Calculated properties

Mo3TaC2N2 (space group P3m1)
functional: DFT (PBEsol)
density of states within about 0.2 eV of the Fermi level: 0.305 states/eV per atom
shear modulus (Hill average): 238.0 GPa
Young's modulus (Hill average): 585.1 GPa
elastic constant C11: 592.7 GPa
elastic constant C12: 217.0 GPa
elastic constant C13: 205.5 GPa

IrTi2Si2 (space group P4/mbm)
functional: r2SCAN meta-GGA
density of states within about 0.2 eV of the Fermi level: 0.468 states/eV per atom

MnRh2Ga (space group Fm-3m), +1.5% uniaxial strain along [001]
functional: BEEF-vdW
density of states within about 0.2 eV of the Fermi level: 0.691 states/eV per atom
mean Fermi velocity: 2.374 10⁵ m/s
spin polarisation near the Fermi level: 73.41 %
largest spin moment on one atom: 3.571 μB
energy relative to the unstrained cell: 1.476 meV/atom
uniaxial stress, positive in tension: 2.227 GPa

CuPt2Y (space group I4/mmm)
functional: DFT-LDA
density of states within about 0.2 eV of the Fermi level: 0.315 states/eV per atom
mean Fermi velocity: 6.590 10⁵ m/s

Sn5C (space group P3m1)
functional: r2SCAN+rVV10
density of states within about 0.2 eV of the Fermi level: 0.249 states/eV per atom

Ag2CdPbTe4 (space group I-42m)
functional: optB88-vdW
density of states within about 0.2 eV of the Fermi level: 0.278 states/eV per atom

TaSiP (space group P4/nmm), on the lattice of TaSiAs
functional: DFT (PBEsol)
density of states within about 0.2 eV of the Fermi level: 0.251 states/eV per atom
Drude plasma energy (mean over directions): 2.647 eV
Drude plasma energy (in the basal plane): 2.602 eV
Drude plasma energy (along c): 2.735 eV
resistivity times mean free path, ρλ (mean over directions): 30.46 10⁻¹⁶ Ω m²
resistivity times mean free path, ρλ (in the basal plane): 30.14 10⁻¹⁶ Ω m²

Ag5Sn (space group R32)
functional: vdW-DF3-opt2
density of states within about 0.2 eV of the Fermi level: 0.273 states/eV per atom

BiAg3S4 (space group C2/m), using the Ag3BiSe4 cell parameters
functional: HSE06 hybrid DFT
density of states within about 0.2 eV of the Fermi level: 0.231 states/eV per atom

Ir7V (space group Fm-3m)
functional: DFT-LDA
density of states within about 0.2 eV of the Fermi level: 0.739 states/eV per atom

ordered Zr0.5Ti0.5PdSi2 (space group P4mm)
functional: HSE06 hybrid DFT
density of states within about 0.2 eV of the Fermi level: 0.387 states/eV per atom

CoTa2 (space group I4/mcm)
functional: DFT-LDA
density of states within about 0.2 eV of the Fermi level: 0.786 states/eV per atom